Calculated properties

We ran QSGW on CdSbP (I212121) and found that its lowest direct quasiparticle bandgap at the QSGW level is 1.66 eV.

When Ca16TiGe15O48 (P-1) is calculated with r²SCANh, the computed band gap E_g is 4.1 eV.